amorphous In-Ga-Zn oxide (In:Ga:Zn = 1:4:1), O atom (bonded to 1 In, 1 Ga and 1 Zn; 2.82 Å from the defect) at an O vacancy holding one H (charge +1; as H on metal; the missing O was bonded to 1 In and 2 Ga; nearest metals Ga at 2.1 Å, In at 2.5 Å, Ga at 2.6 Å, Ga at 3.2 Å and Ga at 3.4 Å)
functional: r2SCAN
remark: not checked against measurements; a learned potential made the glass; without the cell's charged background, about 0.2 eV higher per unit of positive charge; with the core hole its sign may differ
initial-state O 1s core-level binding energy shift relative to the O average in the defect-free film: -0.39 eV
initial-state O 1s core-level binding energy shift relative to the same atom in the defect-free structure: 0.14 eV

a free-standing (111) film of 6 cation layers cut from monoclinic (P21/c) HfO2, bare, doped with 2 Y for Hf and 1 O vacancy per 49 Å² cell, dopants in the outermost cation layer
functional: r²SCAN on r²SCAN+rVV10 geometries
remark: not checked against measurements
dopant formation energy with bixbyite Y2O3 as source and monoclinic HfO2 as sink: -0.298 eV per Y
change in E_vac(dopant side) − E_vac(far side) due to doping: -0.31 eV

amorphous In-Ga mixed oxide with a molar In-to-Ga ratio of 1:2, O atom (bonded to 3 Ga at 1.85 to 1.92 Å), quenched, defect-free, sample ID 4
functional: HSE06 on r²SCAN geometries
remark: such values missed their lab check; a learned potential made the glass
¹⁷O NMR quadrupolar coupling parameter C_Q: 6.69 MHz

antipolar o-Hf0.5Zr0.5O2 (Pbca) with Ce substituted at 12.5% of the cation sites, -2% biaxial strain relative to the polar phase's (001) plane, lowest-energy orientation for this phase, one Hf14Zr14Ce4O64 SQS cell
functional: PBEsol
remark: not checked against measurements
calculated energy gap (counting any defect levels): 2.15 eV

substitutional Pt at the Ti site 5.1 Å below the Si/Ti-terminated Ti5Si3(0001) surface
functional: rev-vdW-DF2
remark: this method missed its lab check on pure metals
substitutional energy of Pt at the Ti site (μ_Pt and μ_Ti from the pure solids): 0.32 eV

dangling bond of Ge3≡Ge• type near the Ge(001)/Al2O3 interface, 0.7 Å into the Ge from interface 1, the upper (001) face of Ge against Al2O3, total charge 0, reaction: Ge-H + H′2 → Ge-H′ + HH′
functional: HISS
remark: one path at one site in one model; an end point may not be fully relaxed; not checked against measurements
E_final − [E(isolated neutral passivated site) + E(H2, gas)]: 0.11 eV

N on O's site near the interface of amorphous Al2O3 on amorphous In3GaZn2O8, 2.4 Å into the amorphous In3GaZn2O8 from interface 1, at a site bonded to 2 Ga + 1 Zn
functional: HSE06
remark: one site in one model; this method missed its lab check
A_iso(14N) of the atom with the highest spin population, q = 0: 33.0 MHz

initially unpassivated tungsten (110) surface with nitrogen adsorbed to an areal density of 7.1 atoms/nm², removal of one surface atom as W(g), A = 0.85 nm² per surface cell
functional: RPBE//r²SCAN+rVV10
remark: not checked against measurements; an upper bound
removal energy at the easiest site found, with any ligands taken from the surface: 7.42 eV

B2 Hf1 (No. 191), vacancy-mediated migration of Zn, Hf-site substitutional–vacancy pair, vacancy also on the Hf site
functional: optB86b-vdW on r²SCAN geometries
remark: the same calculation in r2SCAN missed its lab check; may not be converged with the cell's size; an upper bound
extrinsic diffusion activation energy (fixed vacancy concentration): 5.02 eV

breakup of surface-bound RhCl(PF3)2 into adsorbed RhCl(PF3) and PF3 fragments on the (211) face of rhodium already carrying 7.9 NH per square nanometer, lateral cell area: 1.78 nm²
functional: r²SCAN+rVV10//rev-vdW-DF2
remark: the same calculation in rev-vdW-DF2 missed its lab check on clean surfaces' barriers; an adsorbed state may be short-lived; it may split as it lands; the saddle has no imaginary mode on a rigid slab; the slab's lower magnetic state isn't used; the top lies below the separated reactants or products
intrinsic activation energy of the surface step, from the adsorbed reactant: -0.41 eV

h-BN (P63/mmc), C on B's site next to C on B's site, at the measured lattice, charge +1, spin 1/2, about C2v symmetry, nucleus: C with 3 N at 1.39 Å, part of the defect and with the most spin, mean of 2 alike
functional: r²SCAN on HSE06 geometries
remark: in a test radical the isotropic part was over 25% off the all-electron value
A_iso(¹³C): 79.3 MHz
¹³C anisotropic hyperfine parameter b (A∥ = a + 2b): 43.3 MHz

amorphous In-Ga oxide (In:Ga = 2:1), In atom (bonded to 6 O; 2.63 Å from the defect) at interstitial H (charge +1; as a hydroxyl; nearest metals Ga at 2.4 Å, In at 2.6 Å, Ga at 2.7 Å, In at 2.7 Å and Ga at 2.8 Å)
functional: r2SCAN
remark: such values missed their lab check, which had only other elements; a learned potential made the glass
quadrupole coupling constant C_Q of ¹¹⁵In: 177 MHz
η (EFG): 0.43

amorphous In-Zn mixed oxide with a molar In-to-Zn ratio of 1:1, Zn atom (bonded to 4 O; 3.42 Å from the defect) at an O vacancy holding two H (charge 0; as two H on metals; the missing O was bonded to 3 In; nearest metals In at 1.9 Å, In at 2.3 Å, In at 2.4 Å, Zn at 3.2 Å and Zn at 3.3 Å)
functional: r2SCAN
remark: not checked against measurements; a learned potential made the glass; includes a lasting rearrangement of the glass; with the core hole its sign may differ
initial-state Zn 1s core-level binding energy shift relative to the Zn average in the defect-free film: -0.10 eV
initial-state Zn 1s core-level binding energy shift relative to the same atom in the defect-free structure: -0.23 eV

Al vacancy near the interface of pseudomorphic Al0.25Ga0.75N on GaN(0001), d = 4.2 Å from interface 1 into Al0.25Ga0.75N, the Ga face (0001) of GaN against Al0.25Ga0.75N, 4-fold N coordination
functional: HSE06
remark: one site in one model; a broken-symmetry spin state
net spin magnetic moment in charge state +1: 0.00 μ_B
minimum N–N distance across the vacancy (q = +1): 3.55 Å
largest atomic Hirshfeld spin population, on N, charge state +1: -0.76 μ_B

initially bare NiSi(010), in the setting Pnma, whose b is the shortest axis, after adsorbing 0.9 N per nm², removal of one surface atom as Ni(g), 1.13 nm² cell
functional: rev-vdW-DF2//r²SCAN+rVV10
remark: not checked against measurements; a rebuilt layer, which a real surface needn't reach; an upper bound; the starting surface has a lower form
removal energy at the easiest site found, with any ligands taken from the surface: 6.16 eV

the gas-phase ligand exchange Co(CH2CHCH2)(CO)3 + SiCl4 → CoCl(CO)3 + SiCl3CH2CHCH2
functional: r²SCAN-D4//ωB97X-D3(BJ)
remark: not checked against measurements
H(TS) − H(separated reactants) at 298 K for triplet step 2 of 2: 157.6 kJ mol⁻¹

amorphous Ga-Zn mixed oxide with a molar Ga-to-Zn ratio of 5:1, O atom (bonded to 2 Ga and 2 Zn; 3.38 Å from the defect) at interstitial H (charge -1; as a hydroxyl; nearest metals Ga at 2.4 Å, Ga at 2.5 Å, Zn at 2.8 Å, Ga at 2.9 Å and Ga at 3.0 Å)
functional: r2SCAN
remark: not checked against measurements; a learned potential made the glass; metals trap two of the electrons; includes a lasting rearrangement of the glass; without the cell's charged background, about 0.2 eV higher per unit of positive charge; with the core hole its sign may differ
initial-state O 1s core-level binding energy shift relative to the O average in the defect-free film: 0.33 eV
initial-state O 1s core-level binding energy shift relative to the same atom in the defect-free structure: 0.22 eV

arsenic vacancy with an added hydrogen atom near the interface of Al2O3 deposited on cation-terminated In0.5Ga0.5As(001), 7.9 Å from interface 1 into the In0.5Ga0.5As, whose upper (001) face is cation-terminated and abuts Al2O3
functional: HSE06
remark: one site in one model
net spin magnetic moment in charge state +2: 0.00 μ_B
shortest bond length of the H atom, to In, charge state +2: 2.007 Å
q_IAO(H), charge state +2: -0.17 e

Sb2Te3, recoiling Te atom, tetradymite structure, bonded to 3 Sb, 140-atom cell at 0 K, at r2SCAN+rVV10's lattice, kicked along [0.09 0.91 -1 0.08], 16° from pointing at a bonded neighbour, on a line that passes 0.8 Å from the Sb atom 2.9 Å ahead, one trajectory after a recoil of 17.2 eV
functional: r²SCAN molecular dynamics
remark: an atom ends near the limit at which its site counts as vacant
final N_vac(Sb): 1
final N_vac(Te): 0.00

amorphous In-Zn oxide (In:Zn = 1:5), Zn atom (bonded to 4 O; 3.48 Å from the defect) at an O vacancy (charge 0; the missing O was bonded to 4 Zn; nearest metals Zn at 1.7 Å, Zn at 1.8 Å, Zn at 1.9 Å, Zn at 2.1 Å and Zn at 3.2 Å)
functional: LAK on r²SCAN geometries
remark: such values missed their lab check; a learned potential made the glass; it may ionize in a larger cell
⁶⁷Zn quadrupolar coupling constant C_Q: -16.2 MHz

fully passivated Ge(100)-2×1 with one OH on each dimer atom along one side of the row and one H on each along the other, band of the Ge-O stretch of OH bonded to Ge (2 modes per cell) at the reacting site after the step O-H* + MoO2Cl2 → O-MoO2Cl* + HCl, A_cell = 1.3 nm²
functional: rev-vdW-DF2
remark: not checked against measurements; the product may have lower forms
absolute IR intensity A per cell (E-field perpendicular to the surface): 28 km/mol

OH- and H-passivated Si(100)-2×1 (one of each per dimer, OH lining one side of the row and H the other), reacted SO2 (inserted into a surface Si-Si bond), adsorbed at an areal density of 0.85/nm²
functional: r²SCAN on r²SCAN+rVV10 geometries
remark: the surface is metastable, as it has a lower form; other products may be lower
adsorbate-induced VL shift vs. the surface before adsorption: 0.17 eV

monoclinic HfO2 (P21/c), vacancy of O next to a vacancy of O, on the O site with 4 Hf neighbours at a mean 2.20 Å and the O site with 4 Hf neighbours at a mean 2.20 Å, net spin 0 μB at charge -2 and 1 μB at charge -3
functional: HSE06
remark: the spin is unsure; such values missed their lab check
Franck–Condon shift d_FC in charge state -2, from the geometry of charge state -3: 0.55 eV
mean number of phonons emitted (Huang–Rhys factor) on relaxing in charge state -2 from the charge -3 geometry: 13
effective mode energy in charge state -2, one-dimensional -2/-3 configuration coordinate: 29 meV
Franck–Condon shift d_FC in charge state -3, from the geometry of charge state -2: 0.51 eV
mean number of phonons emitted (Huang–Rhys factor) on relaxing in charge state -3 from the charge -2 geometry: 11
effective mode energy in charge state -3, one-dimensional -2/-3 configuration coordinate: 28 meV

gaseous Hf(EtCp)(NMe2)3, name: tris(dimethylamido)(ethylcyclopentadienyl)hafnium
functional: G0W0@ωB97X-D3(BJ)//ωB97X-D3(BJ)
remark: not checked against measurements
E_B of occupied level 19 (numbered from the HOMO, degenerate levels grouped): 17.6 eV
E_B of occupied level 20 (numbered from the HOMO, degenerate levels grouped): 18.0 eV
E_B of occupied level 21 (numbered from the HOMO, degenerate levels grouped): 19.4 eV
E_B of occupied level 22 (numbered from the HOMO, degenerate levels grouped): 20.3 eV
E_B of occupied level 23 (numbered from the HOMO, degenerate levels grouped): 22.3 eV
E_B of occupied level 24 (numbered from the HOMO, degenerate levels grouped): 24.5 eV

aqueous Ti–N bond cleavage by H2O2 (O–O bond intact) in the Ti(OH)3-NHTi(OH)3 cluster model of an oxidized titanium nitride surface, 3 additional explicit water molecules, 1 M etchant, pathway in which the metal first binds the incoming group
functional: r²SCAN-D4/SMD//B3LYP-D4
remark: this method missed its lab check; includes the metal's uptake of water; the metal may hold too few waters; forms with a further bridge, which can be much lower, were left out
G_rel of the reactant complex (RC) at 25 °C, with the infinitely separated reactants set to zero: -21.6 kJ mol⁻¹
free energy of the Ti–O bond-forming transition state TS1 relative to the isolated reactants at 25 °C: -23.5 kJ mol⁻¹
Gibbs energy change at 25 °C from the separated reactants to the first intermediate (bond uncleaved, metal bearing a new group other than water): -37.0 kJ mol⁻¹
ΔG‡(TS2, H transfer) measured from the separated reactants at 25 °C: -27.3 kJ mol⁻¹
relative Gibbs energy ΔG of INT2 (bond uncleaved, incoming non-water group bound to the metal, 25 °C, separated reactants as zero): -55.4 kJ mol⁻¹
ΔG(separated reactants → H-transfer TS3) at 25 °C: -66.6 kJ mol⁻¹

baddeleyite (ZrO2), complex formed by Sr replacing Zr and Nb replacing Zr, charge 0, spin 1/2, about C1 symmetry, nucleus: Zr with 7 O at 2.04 to 2.32 Å, 3.91 Å from the atom with the most spin
functional: HSE06
remark: this charge is never the stable one; the isotropic part is numerically unsure by about 3 MHz; the isotropic part lacks core polarization
zirconium-91 principal hyperfine coupling (smallest in magnitude): -3.72 MHz
A(⁹¹Zr) principal value (middle in magnitude): -3.80 MHz
A(⁹¹Zr) principal value (largest in magnitude): -14.2 MHz

bare Cu(110), Cl atom (bonded to 2 Cu of the surface) of the adsorbed product of the step SiH2Cl2 → SiH2Cl* + Cl*, coverage 0.93 per nm²
functional: r²SCAN ΔSCF on r²SCAN+rVV10 geometries
remark: its lab check passed, but had no case like this; the product may have lower forms
Cl 2p3/2 binding energy (referenced to the Fermi level, calibrated to one measured line): 198.03 eV

inward hydrogen diffusion at ZrSi2(021) (Si-terminated), cell axes with c < a < b, adsorbed H at 9.8 nm⁻² (6/cell), least-bound atom only, rest left on the surface, inward from its best surface site to its best site in the top 2.58 Å
functional: rev-vdW-DF2
remark: not checked against measurements
overall energy barrier without zero-point correction: 1.13 eV
ZPE correction to the activation energy: -0.05 eV
kinetic prefactor (300 °C): 7.5e+12 s⁻¹

amorphous In-Zn oxide (In:Zn = 2:1), O atom (bonded to 4 In; 3.09 Å from the defect) at an O vacancy (charge +2; the missing O was bonded to 3 In and 1 Zn; nearest metals In at 2.3 Å, In at 2.3 Å, In at 2.6 Å, Zn at 2.7 Å and In at 3.3 Å)
functional: r2SCAN
remark: not checked against measurements; a learned potential made the glass; includes a lasting rearrangement of the glass; without the cell's charged background, about 0.2 eV higher per unit of positive charge; with the core hole its sign may differ
initial-state O 1s core-level binding energy shift relative to the O average in the defect-free film: 0.44 eV
initial-state O 1s core-level binding energy shift relative to the same atom in the defect-free structure: 0.17 eV

GaSb(110) (clean surface), etch step *Ga + *SbH2 + HCl(g) → *Ga-Cl + SbH3(g) (HCl turning SbH2 into SbH3; once the site has reacted with 2 HCl), 1.58 nm² slab model
functional: r²SCAN+rVV10
remark: not checked against measurements; a better way to the gas may need less
desorption energy of the gas-phase product: 0.80 eV

(1,3-cyclohexadiene)(methylcyclopentadienyl)iridium adsorbed on Ir(111), with a quarter layer of O in fcc hollows (2×2), undissociated, 0.98 molecules/nm²
functional: r²SCAN+rVV10
remark: partly dissociated, with a bond stretched by over 18%; a bond of the surface opens
shortest adsorbate Ir–surface Ir bond length: 2.70 Å
d_min(Ir_ads-O_surf): 2.12 Å
d_min(C_ads-O_surf): 1.45 Å
largest Δr(Ir–C) upon adsorption: 1.631 Å
largest change in C-C bond length on adsorption: 0.119 Å

gaseous MoOCl4, name: tetrachlorooxomolybdenum
functional: G0W0@ωB97X-D3(BJ)//ωB97X-D3(BJ)
remark: not checked against measurements
E_B of occupied level 7 (numbered from the HOMO, degenerate levels grouped): 14.5 eV
E_B of occupied level 8 (numbered from the HOMO, degenerate levels grouped): 15.0 eV
E_B of occupied level 9 (numbered from the HOMO, degenerate levels grouped): 15.9 eV
E_B of occupied level 10 (numbered from the HOMO, degenerate levels grouped): 16.0 eV
E_B of occupied level 11 (numbered from the HOMO, degenerate levels grouped): 25.2 eV
E_B of occupied level 12 (numbered from the HOMO, degenerate levels grouped): 25.8 eV